DFT results

RPBE//rev-vdW-DF2 run on NH adsorbed on the Si-terminated (112) surface of tetragonal MoSi2 precovered with Si at 16.9 nm⁻², 1.24 nm² surface supercell (remark: the same calculation in rev-vdW-DF2 missed its lab check on clean surfaces; the surface itself rearranges; the layer rearranges into a lower form than its reference) finished: ΔE_form (ref. NH3(g) and H2(g)) = -0.70 eV, ΔE_ads relative to the clean surface (positive = weaker adsorption) = -0.58 eV
DD-PBE0 run on interstitial O in amorphous In-Ga-Zn oxide (In:Ga:Zn = 4:1:1), at a site where it rests at charge 0 as a peroxide ion, with O bonded to In at 2.16 Å, In at 2.18 Å, and O bonded to Zn at 2.07 Å, In at 2.32 Å, In at 2.40 Å, Fermi level at the conduction band minimum, against ½O2 (remark: a learned potential made the glass; not checked against measurements, and a related check on crystals missed; one site in one model) finished: E_f (q = 0) = 0.71 eV, E_f (q = -2) = -1.78 eV
DD-PBE0 run on nitrogen substituting for oxygen in amorphous indium gallium zinc oxide (In:Ga:Zn = 1:4:1), site: O, original neighbors: Ga 1.85 Å, Ga 1.90 Å, Ga 2.13 Å, Zn 2.20 Å, Fermi level: CBM, reference states: ½N2 and ½O2 (remark: a learned potential made the glass; not checked against measurements, and a related check on crystals missed; one site in one model; includes a lasting rearrangement of the glass) finished: E_f (q = +1) = 5.85 eV
RPBE//rev-vdW-DF2 run on atomic C adsorbed on Si-terminated CoSi2(111) precovered with 3.6 CO per nm², 1.12 nm² cell (remark: the same calculation in rev-vdW-DF2 missed its lab check on clean surfaces) finished: ΔE_form (ref. CH4(g) and H2(g)) = 3.86 eV
HISS run on interstitial oxygen near the interface of SiO2 on Si3N4, 2.4 Å into the amorphous Si3N4 from interface 1, bonded to 2 Si at charge 0, bonded to 2 Si at charge -2, Fermi level at the VBM of amorphous Si3N4, against O2 molecules (remark: one site in one model; not checked against measurements) finished: E_f (q = 0) = -2.01 eV, E_f (q = -1) = 0.91 eV, E_f (q = -2) = 2.91 eV
RPBE//rev-vdW-DF2 run on MoO(PhEt) adsorbed on Mo(111), PhEt: ethylbenzene (remark: the same calculation in rev-vdW-DF2 missed its lab check) finished: formation energy ΔEf with respect to solid molybdenum and gaseous CH4, H2O and H2 = 6.94 eV
r²SCAN+rVV10//rev-vdW-DF2 run on SiClF adsorbed on the Si-terminated TaSi2(10-12) surface (remark: the same calculation in rev-vdW-DF2 missed its lab check) finished: formation energy with HF(g), SiH4(g), HCl(g) and H2(g) as reference species = -2.58 eV
HSE run on an O vacancy in amorphous In-Zn oxide (In:Zn = 1:1), mean over 4 sites with 1 In + 3 Zn around the O site, Fermi level at the conduction band minimum, against ½O2 (remark: a learned potential made the glass; not checked against measurements) finished: E_f (q = +2) = 2.86 eV
r²SCAN run on Cl-doped amorphous In-Ga-O (one Cl_O, In:Ga = 1:1), O position with first-shell Ga at 1.84, 1.86 Å and In at 2.08 Å in the undefected host, EF at the CB minimum, (1/2)Cl2 and (1/2)O2 as energy references (remark: a learned potential made the glass; not checked against measurements; one site in one model; in a larger cell the conduction band may take its electrons; the ion has left its site, so it's more like an interstitial near a neutral vacancy) finished: E_f (q = -1) = 4.24 eV
RPBE//rev-vdW-DF2 run on Al(CH3CH(CH2)CH3)(dmap) adsorbed on Al/Ni-terminated NiAl(110), dmap: 1-dimethylamino-2-propoxide (remark: the same calculation in rev-vdW-DF2 missed its lab check) finished: formation energy relative to Al(s), CH4(g), H2O(g), NH3(g) and H2(g) = 7.25 eV
r²SCAN+rVV10//rev-vdW-DF2 run on Mo/N-terminated β-Mo2N(001) with adsorbed CHCHC (remark: the same calculation in rev-vdW-DF2 missed its lab check) finished: ΔE_form (ref. CH4(g) and H2(g)) = 3.78 eV
DD-PBE0 run on nitrogen-on-oxygen substitutional defect in InGaZnO4 (amorphous, low density, 4.75 g/cm³), O site with Ga–O = 1.82 Å and In–O = 2.06, 2.11 Å before defect formation, EF = E_CBM, chemical potentials from ½N2 and ½O2 (remark: a learned potential made the glass; not checked against measurements, and a related check on crystals missed; one site in one model) finished: E_f (q = +1) = 6.52 eV, E_f (q = -1) = 3.87 eV
RPBE//rev-vdW-DF2 run on Ru(acac)2* on the Ru(10-15) surface, acac: acetylacetonate (remark: the same calculation in rev-vdW-DF2 missed its lab check) finished: formation energy ΔEf with respect to solid ruthenium and gaseous CH4, H2O and H2 = 11.66 eV
DD-PBE0 run on fluorine substituting for oxygen in amorphous indium gallium zinc oxide (In:Ga:Zn = 1:1:2), O site originally coordinated by two Zn (1.94, 2.00 Å), In (2.12 Å) and Ga (2.14 Å), EF at the CBM, referenced to ½F2 and ½O2 (remark: a learned potential made the glass; not checked against measurements; one site in one model; includes a lasting rearrangement of the glass) finished: E_f (q = +1) = -0.12 eV
HISS run on Cl-doped amorphous Ga-Zn-O (one Cl_O, Ga:Zn = 5:1), O site originally coordinated by three Ga at 1.83, 1.84 and 1.92 Å, Fermi level at the CBM, relative to ½Cl2 and ½O2 (remark: a learned potential made the glass; not checked against measurements; one site in one model) finished: E_f (q = +1) = 4.40 eV
r²SCAN+rVV10//rev-vdW-DF2 run on CH3NCH on Rh(111) (remark: the same calculation in rev-vdW-DF2 missed its lab check; the slab's lower magnetic state isn't used) finished: formation energy w.r.t. CH4(g) + NH3(g) + H2(g) = 1.73 eV
HSE run on interstitial N2 molecule in amorphous In-Ga-Zn oxide (In:Ga:Zn = 1:3:2), cavity-adjacent position occupied in the 0 charge state by molecular N2, both N atoms uncoordinated by metal, εF at the CBM, chemical potential taken from N2 gas (remark: a learned potential made the glass; not checked against measurements; without dispersion; one site in one model) finished: E_f (q = 0) = 1.03 eV
r²SCAN+rVV10//rev-vdW-DF2 run on BC adsorbed on Al-terminated theta-CuAl2(001) (remark: the same calculation in rev-vdW-DF2 missed its lab check) finished: formation energy w.r.t. BH3(g) + CH4(g) + H2(g) = 1.12 eV
rev-vdW-DF2 run on CH2NH2 adsorbate on a Sc/Si-terminated ScSi(010) slab (bulk axes c < a < b) (remark: this method missed its lab check) finished: formation energy w.r.t. CH4(g) + NH3(g) + H2(g) = 0.33 eV
HISS run on fluorine substituting for oxygen in amorphous indium gallium zinc oxide (In:Ga:Zn = 1:2:1), O position with first-shell Ga at 1.85, 1.86 Å and In at 2.22 Å in the undefected host, EF at the CB minimum, (1/2)F2 and (1/2)O2 as energy references (remark: a learned potential made the glass; not checked against measurements; one site in one model) finished: E_f (q = +1) = -0.37 eV, E_f (q = -1) = 0.17 eV
HSE run on interstitial H near the interface of Al2O3 on As-terminated In0.5Ga0.5As(001), 1.2 Å into the In0.5Ga0.5As from interface 2, the lower As-terminated (001) face of In0.5Ga0.5As against Al2O3, bonded to 1 As at charge +1, bonded to 1 As at charge -1, Fermi level at the VBM of In0.5Ga0.5As, against H2 molecules (remark: one site in one model; not checked against measurements) finished: E_f (q = +1) = -0.74 eV, E_f (q = 0) = 0.32 eV
rev-vdW-DF2 run on Al(Me-amd)I adsorbed on Al/Sc-terminated Al3Sc(111), Me-amd: N,N'-dimethylacetamidinate (remark: this method missed its lab check) finished: formation energy relative to Al(s), CH4(g), NH3(g), HI(g) and H2(g) = 0.88 eV
rev-vdW-DF2 run on SiH3SiH2/TiSi2(021) adsorption system (C49 phase, Si outermost layer, axes ordered a < c < b) (remark: this method missed its lab check) finished: ΔE_form (ref. SiH4(g) and H2(g)) = -1.06 eV
r²SCAN run on N vacancy close to the Si3N4/Al0.25Ga0.75N interface for the two polar orientations of Al0.25Ga0.75N, depth 1.8 Å in a-Si3N4 from interface 2 with the N face (000-1) of Al0.25Ga0.75N, site with 3 Si neighbours, EF = EV(Al0.25Ga0.75N), referenced to isolated N2 molecules (remark: one site in one model; the carrier is trapped on other atoms nearby; not checked against measurements) finished: E_f (q = 0) = 3.71 eV
RPBE//rev-vdW-DF2 run on Co(CH3CH(CH3)NC(CH3)NC(CH3)CH3)(iPr-amd) adsorbed on Co/Si-terminated CoSi(100), iPr-amd: N,N'-diisopropylacetamidinate (remark: the same calculation in rev-vdW-DF2 missed its lab check; some starts fell apart, so it may be short-lived) finished: formation energy ΔEf with respect to solid cobalt and gaseous CH4, NH3 and H2 = 19.04 eV
r²SCAN+rVV10//rev-vdW-DF2 run on CCHCH2CHCCH2CH2CO on Ir(111) (remark: the same calculation in rev-vdW-DF2 missed its lab check) finished: formation energy w.r.t. CH4(g) + H2O(g) + H2(g) = 6.81 eV
HISS run on oxygen interstitial (O_i) in amorphous In-Ga oxide with In:Ga = 3:1, site whose q = 0 relaxed structure is a peroxide, In–O distances 2.12 and 2.24 Å to one O and 2.20 and 2.28 Å to its partner, n-type limit with EF at the CBM, ½O2 reservoir (remark: a learned potential made the glass; not checked against measurements, and a related check on crystals missed; one site in one model) finished: E_f (q = 0) = 0.85 eV, E_f (q = -2) = -0.94 eV
HISS run on nitrogen substituting for oxygen in amorphous indium gallium zinc oxide (In:Ga:Zn = 10:1:1), originally four-coordinate O site, 1.97 Å to Zn, 2.13 Å to In, 2.15 Å to Ga, 2.21 Å to In, Fermi level at the bottom of the conduction band, ½N2 and ½O2 as references (remark: a learned potential made the glass; not checked against measurements, and a related check on crystals missed; a single hole may be bound too weakly; one site in one model) finished: E_f (q = 0) = 4.74 eV
rev-vdW-DF2 run on CH3CC adsorbed on the Si-terminated NbSi2(10-12) surface (remark: this method missed its lab check) finished: ΔE_form (ref. CH4(g) and H2(g)) = 2.57 eV
r²SCAN+rVV10//rev-vdW-DF2 run on cyclo[C(CH3)(SiCl2)CHCHCHCH] adsorbed on Si-terminated ZrSi2(021) (axes c < a < b) (remark: the same calculation in rev-vdW-DF2 missed its lab check) finished: formation energy with CH4(g), SiH4(g), HCl(g) and H2(g) as reference species = 4.06 eV
r²SCAN+rVV10//rev-vdW-DF2 run on Ti(CH3)Cl adsorbed on N/Ti-terminated TiN(100) (remark: the same calculation in rev-vdW-DF2 missed its lab check) finished: formation energy ΔEf with respect to solid titanium and gaseous CH4, HCl and H2 = -1.72 eV
r²SCAN+rVV10//rev-vdW-DF2 run on Co(CO)2(NO) on Al/Co-terminated CoAl(110) (remark: the same calculation in rev-vdW-DF2 missed its lab check; the slab's lower magnetic state isn't used) finished: formation energy relative to Co(s), CH4(g), H2O(g), NH3(g) and H2(g) = 4.74 eV